{"compound": "4H-CSi", "system": "As-vacancy pair (AsSi–VSi), 4H polytype, charge -1, spin 1, on the quasi-cubic site of Si and the quasi-cubic site of Si, about C1 symmetry, nucleus: Si with 4 C at 1.83 to 1.90 Å, 1.83 Å from the atom with the most spin, the lower in isotropic coupling's size of 2 such", "method": "r²SCAN on HSE06 geometries", "remark": "the isotropic part lacks core polarization", "isotropic ²⁹Si hyperfine coupling a [MHz]": 15.9, "axial ²⁹Si hyperfine coupling b (A∥ = a + 2b) [MHz]": 0.21}
{"compound": "the gas-phase reaction Fe(CO)4(SMe2) → Fe(CO)3(SMe2) + CO", "method": "ωB97M-V//PBE0-D3(BJ)", "remark": "this method missed its lab check; unsure, as CCSD(T) disagrees; a ground state's spin is unsure", "bond dissociation enthalpy at 298 K [kJ/mol]": 113.2, "Gibbs energy of reaction at 298 K and 1 bar [kJ/mol]": 54, "Gibbs energy of reaction at 500 K and 1 bar [kJ/mol]": 15, "Gibbs energy of reaction at 700 K and 1 bar [kJ/mol]": -24}
{"compound": "monoclinic HfO₂", "system": "Hf-site B (BHf), charge state 0, C1 symmetry", "method": "r2SCAN", "mean distance from B to 3 O neighbours (for the defect's B) [Å]": 1.381, "net spin moment [μB]": 1}
{"compound": "AlNi", "space_group": "Pm-3m, No. 221", "system": "tensile loading in the [100] direction, uniaxial stress state", "method": "RPBE", "remark": "not checked against measurements; in r2SCAN an instability sets in before the peak", "engineering tensile strain at the peak stress [%]": 57.5}
{"compound": "low-cristobalite SiO₂ (101) facet terminated by single silanols at 4.9/nm²", "system": "Ti atom (bonded to 4 O, and to O of the surface) of intact adsorbed Ti(OEt)4, 0.61 nm⁻² coverage", "method": "r²SCAN ΔSCF on r²SCAN+rVV10 geometries", "remark": "not checked against measurements; less sure for a transition metal in a compound", "core-level Ti 2p3/2 binding-energy shift (relative to Ti bonded to 4 O in gaseous Ti(OEt)4) [eV]": 0.15, "initial-state part of the Ti 2p3/2 shift (relative to Ti bonded to 4 O in gaseous Ti(OEt)4) [eV]": 0.81, "final-state (screening) part of the Ti 2p3/2 shift (relative to Ti bonded to 4 O in gaseous Ti(OEt)4) [eV]": -0.66}
{"compound": "clean Ru(0001)", "system": "reaction Hf(MeCp)2Me(OMe) → C14H19HfO* + H* (by C-H scission; Hf(MeCp)2Me(OMe) = methoxo(methyl)bis(methylcyclopentadienyl)hafnium) at a full inhibitor layer of acetic acid (bound by AcOH → C2H3O2* + ½ H2; 7.6 per nm²), less one molecule per cell,, surface cell area 1.57 nm²", "method": "optB88-vdW//r²SCAN+rVV10", "remark": "not checked against measurements", "transition-state energy (relative to the separated reactants) [eV]": 1.26, "activation barrier (from the adsorbed state) [eV]": 2.08, "shift of the transition-state energy by the inhibitor (inhibited less uninhibited surface, each at its best site) [eV]": 2.84}
{"compound": "a-InGaZnO₄ functionalized with OH at 6.9 groups/nm²", "system": "C atom (bonded to 3 H and O) of intact adsorbed MeOH, 0.86 nm⁻² coverage", "method": "r²SCAN ΔSCF on r²SCAN+rVV10 geometries", "remark": "not checked against measurements; one small patch, and a learned potential made the glass; the surface is metastable, as it has a lower form; at best metastable, as a reacted form is lower", "core-level C 1s binding-energy shift (relative to C bonded to 3 H and O in gaseous MeOH) [eV]": -0.76, "initial-state part of the C 1s shift (relative to C bonded to 3 H and O in gaseous MeOH) [eV]": 0.73, "final-state (screening) part of the C 1s shift (relative to C bonded to 3 H and O in gaseous MeOH) [eV]": -1.49}
{"compound": "reaction 3 MoO2Cl2(g) + 5 Si2Cl6(g) + 6 H2(g) → Mo3Si(s) + 9 SiCl4(g) + 6 H2O(g)", "method": "CCSD(T) with measured sublimation enthalpies and rev-vdW-DF2's formation energy of the solid", "reaction enthalpy at 298 K [eV]": -8.84}